the reaction Co(CH2CHCH2)* → Co* + CH2CHCH2* on Co/Si-terminated CoSi(100) precovered with 8.5 SiCl per nm² (1.17 nm² cell) was studied in r2SCAN+rVV10//rev-vdW-DF2 (remark: the same calculation in rev-vdW-DF2 missed its lab check on clean surfaces' barriers; the search may have missed a lower arrangement of the layer; a lower path may have been missed; no saddle, and the path may rise further; the slab's lower magnetic state isn't used), where its maximum energy along the proposed reaction path, relative to the adsorbed reactant equals 0.73 eV.
Within rev-vdW-DF2//r2SCAN+rVV10, the reaction OH* + triazole → C2H2N3* + H2O (triazole = 1,2,4-triazole) on methyl-functionalized amorphous SiO₂ (model of SiOCH) with 2.8 Si-CH₃/nm² and 1.4 OH/nm² (1.45 nm² cell) (remark: r2SCAN+rVV10 missed its lab check on barriers; one patch of a glass that a learned potential made; the slab may have a lower form) is found to have a transition-state energy relative to the adsorbed state of 1.45 eV and a transition-state energy relative to the separated reactants of 0.50 eV.
the gas-phase dissociative ionization e⁻ + Si(vinyl)2 → Si(vinyl) + C2H3⁺ + 2 e⁻ was studied in CCSD(T)//ωB97X-D3(BJ) (remark: not checked against measurements), where its thermodynamic threshold energy at 0 K equals 12.26 eV.
The band of the bend of SiH bonded to three Si (mixed with the Si-N stretch of NH2 bonded to Si; 7 modes per cell) at the reacting site after the step N-H* + HfCl4 → N-HfCl3* + HCl on Si(100)-(2×1), with one NH2 and one H on each dimer, and every NH2 on the same side of the row (1.2 nm² cell) was studied in rev-vdW-DF2 (remark: not checked against measurements; the product may have lower forms; less sure, as it couples to atoms that were held), where its IR intensity per cell with the field normal to the surface equals 7.6 km/mol.
gaseous MnO3 (name: manganese trioxide) was studied in ωB97X-D3(BJ), where its harmonic vibrational wavenumber (mode 1 of 6, in increasing order) equals 112 1/cm, its harmonic vibrational wavenumber (mode 2 of 6, in increasing order) equals 369 1/cm, its harmonic vibrational wavenumber (mode 3 of 6, in increasing order) equals 370 1/cm, its harmonic vibrational wavenumber (mode 4 of 6, in increasing order) equals 971 1/cm, its harmonic vibrational wavenumber (mode 5 of 6, in increasing order) equals 1019 1/cm and its harmonic vibrational wavenumber (mode 6 of 6, in increasing order) equals 1019 1/cm.
the gas-phase reaction InMe2(OH) → InMe(OH) + Me was studied in CCSD(T)//PBE0-D3(BJ) (remark: not checked against measurements), where its BDE_298 equals 258.4 kJ mol⁻¹.
the gas-phase reaction IrCl(PF3)2 → IrCl(PF3) + PF3 was studied in a collision-limit estimate on r2SCAN-D4//PBE0-D3(BJ) (remark: not checked against measurements; spin-orbit coupling is treated only roughly), where its log10 of the upper-bound first-order rate constant (s⁻¹) in the high-pressure limit at 200 °C equals -11.4, its log10 of the upper-bound first-order rate constant (s⁻¹) in the high-pressure limit at 300 °C equals -5.9 and its log10 of the upper-bound first-order rate constant (s⁻¹) in the high-pressure limit at 400 °C equals -2.1.
Within transition-state theory on r2SCAN+rVV10, the reaction O-H* + PCl3 → O-PCl2* + HCl on a-Si₂N₂O with NH₂, OH and NH surface densities of 1.7, 3.4 and 3.4 nm⁻² (1.18 nm² cell, gas at 10 Pa) (remark: this method missed its lab check on sticking probabilities; its edge-sharing tetrahedra may be unusually reactive; one patch of a glass that a learned potential made; the slab has a lower form; with estimated vibrations) is found to have a lg(A/s⁻¹) for the forward reaction of the adsorbed reactant, T = 250 °C of 11.0 and a log10 of the first-order rate constant for reaction of the adsorbed species, in s⁻¹, at 250 °C of 1.5.
the SiH₂OH* fragmentation step giving SiH₂* + OH* on an W(110) slab was studied in optB88-vdW//rev-vdW-DF2 (remark: not checked against measurements), where its energy of reaction with all species adsorbed separately equals -0.19 eV.
Si(OEt)4 adsorbed on bare Mo(110) (coverage 0.89 per nm², intact) was studied in r2SCAN+rVV10 (remark: this method missed its lab check; partly dissociated, with a bond stretched by over 18%), where its energy of adsorption, negative when adsorption is favorable equals -2.35 eV.
Within DFT-HSE06, the Ti–vacancy complex (Ti_Si–V_C) in 4H-silicon carbide (4H polytype, charge +1, spin 1/2, on the hexagonal site of C and the quasi-cubic site of Si, about Cs symmetry, nucleus: Si with 3 C at 1.86 to 1.87 Å, 2.82 Å from the atom with the most spin) (remark: the isotropic part lacks core polarization) is found to have a ²⁹Si principal hyperfine coupling constant (smallest in magnitude) of -52.9 MHz, a ²⁹Si A-tensor principal component of second-largest magnitude of -54.1 MHz and a largest-magnitude principal component of A(²⁹Si) of -118 MHz.
Intact adsorbed BF3 on bare amorphous InGaZnO4 (coverage 0.86 per nm²) was studied in r2SCAN on r2SCAN+rVV10 geometries (remark: one small patch, and a learned potential made the glass), where its change in the vacuum energy level from the adsorbate-free to the adsorbate-covered surface equals 0.57 eV.
As at the N position (As_N) in β-silicon nitride (charge -1, spin 1/2, on the N site with 3 Si at a mean 1.74 Å, about C1 symmetry, nucleus: Si with 4 N at 1.72 to 1.80 Å and 1 Si at 2.44 Å, 2.44 Å from the atom with the most spin) was studied in DD-PBE0 on HSE06 geometries (remark: this charge is never the stable one; the isotropic part lacks core polarization), where its A_iso(²⁹Si) equals -33.7 MHz and its axial spin-dipolar term b of the ²⁹Si A-tensor (A∥ = a_iso + 2b) equals -17.0 MHz.
ZrO₂:Si (Pca2₁, Si on 6.25% of cation sites) ((001) film at -2% biaxial strain, one quasi-random Zr30Si2O64 cell) was studied in r2SCAN+rVV10, where its effective CN of Si equals 4.9, its mean bond length of silicon atoms equals 1.735 Å, its effective CN of Zr equals 6.5, its mean bond length of zirconium atoms equals 2.122 Å, its effective CN of O equals 3.1 and its mean bond length of oxygen atoms equals 2.074 Å.
hcp Ru (213̄1) twin boundary, Cu segregant (one solute atom per 0.93 nm²) was studied in DFT-r2SCAN (remark: not checked against measurements; the host has moments that may be an artifact), where its solute segregation energy at the as-cleaved fracture surface, no redistribution to more stable sites, relative to a substitutional site in bulk Ru (negative means attraction to the surface) equals -1.46 eV.
the gas-phase dissociative ionization e⁻ + GaHMe → GaH⁺ + CH3 + 2 e⁻ was studied in CCSD(T)//ωB97X-D3(BJ) (remark: not checked against measurements), where its thermodynamic threshold energy at 0 K equals 9.91 eV.
Within DFT-r2SCAN, the 28 Ga atoms in amorphous In-Ga-Zn oxide (In:Ga:Zn = 2:2:1) (defect-free, quenched sample 5) (remark: not checked against measurements; a learned potential made the glass) is found to have a mean initial-state 1s binding energy of the 14 Ga atoms bound to 4 O minus that of all Ga atoms of 0.01 eV and a mean initial-state 1s binding energy of the 12 Ga atoms bound to 5 O minus that of all Ga atoms of -0.01 eV.
H interstitial close to the Si(001)/Si₄O₅N₂ interface (0.9 Å into the Si from interface 2, bonded to 1 N at charge +1, bonded to 1 Si at charge -1) was studied in DFT-HSE06 (remark: one site in one model; its depth differs with its charge; this method missed its lab check; includes rebonding), where its ΔQ between the relaxed geometries of charge states +1 and -1 equals 3.9 amu^½ Å.
Within PBEsol + Boltzmann transport with electron-phonon scattering, cubic SrHg in Pm3̄m, cubic (remark: the same calculation in r2SCAN missed its lab check) is found to have a resistivity due to electron-phonon scattering at 295 K of 18.0 uOhm cm and an electron mean free path λ at 295 K, from the ρλ product and the phonon-limited resistivity of 8.01 nm.
the H2O/2OH defect from one additional water molecule in amorphous In-Ga-Zn-O (cation composition 1:1:2) (mean over sites beside voids, Fermi level at the conduction band minimum, against water vapour) was studied in HSE06 (relaxed in HSE06) (remark: a learned potential made the glass; not checked against measurements, and a related check on crystals missed; without dispersion), where its formation energy (charge 0, as two hydroxyls) equals -1.02 eV and its formation energy (charge 0, as a whole molecule) equals -0.45 eV.
Within r2SCAN+rVV10, SiMe3(NHSiMe3) adsorbed on bare θ-TaN(0001), ending in Ta (coverage 1.12 per nm², intact) (remark: the surface is metastable, as it has a lower form; at best metastable, as a reacted form is lower in r2SCAN+rVV10) is found to have a net atoms-in-molecules (Bader) charge on the adsorbate of -0.39 e and an adsorbate-induced work-function shift, Δφ of -1.98 eV.
Mg on Ga's site in wurtzite GaN in P63mc (charge 0, spin 1/2, about C1 symmetry, nucleus: Ga with 4 N at 1.91 to 1.96 Å, 1.91 Å from the atom with the most spin, mean of 2 alike, the lower in isotropic coupling's size of 2 such) was studied in r2SCAN on HSE06 geometries (remark: may not be the lowest state of this charge; the cell is far too small for this state; the isotropic part lacks core polarization; in a test radical the isotropic part was over 25% off the all-electron value), where its gallium-69 contact hyperfine constant equals -23.3 MHz and its ⁶⁹Ga anisotropic hyperfine parameter b (A∥ = a + 2b) equals -0.72 MHz.
gaseous GeCl2(OH)2⁺ (doublet, cation of: dichlorodihydroxygermane) was studied in ωB97X-D3(BJ), where its distance between the central Ge atom and a coordinating Cl atom equals 2.195 Å, its distance between the central Ge atom and a coordinating O atom equals 1.702 Å, its Cl–Ge–Cl valence angle equals 74 °, its Cl–Ge–O angle equals 117 ° and its O–Ge–O valence angle equals 111 °.
Cu on Al's site in Ni2Al3 in P-3m1 (the 1a Al site) was studied in LAK + defect scattering theory (remark: not checked against measurements), where its direction-averaged residual resistivity per atomic percent in the dilute limit equals 7.01 μΩ cm per at.%.
Within ωB97M-V/SMD//B3LYP-D4, the second transition state in the aqueous cleavage of the Si-O bond of Si(OSi(OH)3)(OH)2-OSi(OH)3 (a cluster model of SiO2) by OH⁻ (3 further explicit waters, etchant at 1 mol/L, associative path; at this point: Si-O breaks) is found to have a Wiberg bond index of the Si–O bond to the leaving group of 0.24, an IAO-derived charge of the silicon center of 1.89 e and a partial charge on the leaving oxygen from intrinsic atomic orbital analysis of -1.05 e.
Within LAK on r2SCAN geometries, a Ga atom (neighbours O at 1.82, 1.88 and 1.89 Å; nearest metal Zn at 3.05 Å; 1.66 Å from the defect) with the most spin in its sphere at an O vacancy (charge +1; the missing O was bonded to 2 Ga and 1 Zn; nearest metals Ga at 1.7 Å, Zn at 2.9 Å, Ga at 3.0 Å, Ga at 3.1 Å and Ga at 3.3 Å) in amorphous 1:3:2 indium-gallium-zinc oxide (remark: a learned potential made the glass; this form is never the stable one in HSE06) is found to have a Ns↑ − Ns↓ in the atom's PAW sphere of 0.154 electrons, a p component of the local spin magnetization in the PAW sphere of 0.122 electrons and a l = 2 spin population in the atom's PAW augmentation sphere of -0.001 electrons.
Within PBEsol on HSE06 geometries, the Al–F complex (Al_Hf–F_O) in monoclinic hafnium oxide (charge +1, spin 1/2, on the O site with 3 Hf at a mean 2.08 Å, about C1 symmetry, nucleus: Hf with 7 O at 2.02 to 2.28 Å, 2.12 Å from the atom with the most spin) (remark: a lower, rearranged state exists) is found to have a spin-up minus spin-down electron count in the atom's Voronoi cell of -0.009 electrons.
Fe at the Ga position (Fe_Ga) in β-gallium oxide (on the 4i site with 6 O neighbours at a mean 2.00 Å) was studied in DD-RSH-CAM (remark: less sure for a partly filled d or f shell; the host's gap may be too wide; this method missed its lab check), where its (+2/0) defect level above the top of the valence band equals 1.33 eV, its (+2/0) defect level below the bottom of the conduction band equals 4.42 eV, its (0/-1) defect level above the top of the valence band equals 5.25 eV and its (0/-1) defect level below the bottom of the conduction band equals 0.50 eV. Measurements on Ga2O3 (β, C2/m) find a defect level below the conduction band of 860 meV (for Fe, deep acceptor, temperature-dependent Hall effect) and a defect level below the conduction band of 0.8 eV (for Fe, deep acceptor, mainly on octahedral Ga(II) site).
gaseous TeO2 (name: tellurium dioxide) was studied in ωB97X-D3(BJ), where its harmonic vibrational wavenumber (mode 1 of 3, in increasing order) equals 306 1/cm, its harmonic vibrational wavenumber (mode 2 of 3, in increasing order) equals 937 1/cm and its harmonic vibrational wavenumber (mode 3 of 3, in increasing order) equals 947 1/cm.
Within HSE06 on r2SCAN geometries, an In atom (bonded to 6 O; to 5 O without the defect; 3.93 Å from the defect) at interstitial H (charge -1; as H on metal; nearest metals In at 1.9 Å, In at 1.9 Å, Zn at 3.5 Å, Zn at 3.5 Å and In at 3.6 Å) in amorphous In-Ga-Zn oxide (In:Ga:Zn = 4:2:3) (remark: such values missed their lab check, which had only other elements; a learned potential made the glass; usually not the lowest form at this charge; includes a lasting rearrangement of the glass; the sign means little, as η is near 1) is found to have a ¹¹⁵In C_Q of -102 MHz.
Within DFT-HSE06, interstitial Al in wurtzite AlN in P63mc (charge 0, spin 1/2, about Cs symmetry, nucleus: N with 4 Al at 1.85 to 1.90 Å, 3.65 Å from the atom with the most spin) is found to have an integrated p spin density inside the atomic PAW sphere of 0.033 electrons.
Within RPBE//rev-vdW-DF2, *SiH₂OCH(CH₂N(CH₃)₂)(CH₃) dissociation to *dmap + *SiH₂ on the Si termination of NiSi₂(111) (dmap: 1-dimethylamino-2-propoxide) is found to have an ETS − EIS, with the adsorbed reactant as initial state of 0.40 eV.